Compound  Symmetry  System  Theory  Remark  Result
Rh2Ge (rhodium germanide)  Pnma  (100) surface plane, 5.4-Å-thick slab  r²SCAN  -  vacuum work function 4.78 eV
ZrTeS4  P2/m  two-dimensional structure, 2-layer-thick film  r2SCAN+rVV10  -  calculated band-gap energy 1.34 eV
TiRuAl2  F-43m  Zr substituting for Ti, 1 in 16  HSE06  -  calculated largest spacing between adjacent energy levels near the Fermi level 0.814 eV; calculated HOMO-LUMO gap 0.814 eV
SrPbSe2 (strontium lead selenide)  P4/mmm  (110) surface plane, 9.2-Å-thick slab  HISS+SOC  -  calculated direct gap Eg,dir 0.667 eV
Ag-Sn compound Ag3Sn4  C2/m  (001) surface plane, 16.6-Å-thick slab  HSE06  doubtful  N(E) within ~0.2 eV of EF 0.333 states/eV per atom
ZrTi2TaN4 (zirconium titanium tantalum nitride)  P2/m  Bi_Ta defect, 1 of 4 replaced  optB88-vdW  doubtful: it includes the strain energy of another functional's geometry  substitution energy 7.04 eV
Mn2FePtNi2  P4mm  (110) surface, 7.7 Å film  r²SCAN  -  vacuum work function 4.57 eV
La-Sc compound La4Sc  -  film with its surfaces parallel to the (110) planes, around 8 Å thick, {100} surface in the parent cubic setting, substitutional Gd on the outermost La sites  HISS  -  magnetic moment 4.56 Bohr magnetons per atom
ordered HfAs0.5P0.5  R3m  -  PBEsol  -  formation enthalpy -1.23 eV atom⁻¹
TiTa2NbC4 (titanium tantalum niobium carbide)  I-4m2  (100) surface plane, 8.8-Å-thick slab  PBEsol  -  N(E) within ~0.2 eV of EF 0.271 states/eV per atom
TaNbW2  P4/mmm  (110) surface, 6.8 Å film  HSEsol+SOC  -  calculated band-gap energy 0.00 eV
Ru-Co-Cu compound RuCo2Cu  I-4m2  (100) surface plane, 3.5-Å-thick slab  r²SCAN  -  N(E) within ~0.2 eV of EF 0.748 states/eV per atom; spin polarisation near the Fermi level -43.22 %; largest atomic spin magnetic moment 2.155 μ_B
VRu4Ge3 (vanadium ruthenium germanide)  I4/mmm  (100) surface plane, 4.2-Å-thick slab  PBEsol  -  vacuum work function 4.90 eV
Ti-Pd-Zn compound TiPd3Zn2  P4/mmm  -  LDA  -  magnetic moment 0.00 Bohr magnetons per atom
SrMg3Cu8  P3m1  Cd substituting for Mg (next to 12 Cu and 4 Mg), 1 in 9  PBEsol  -  substitution energy 0.28 eV
Rb2CdNiF6 (rubidium cadmium nickel fluoride)  Fm-3m  -  PBEsol  not the ground state  effective mass of electrons 1.32 m_e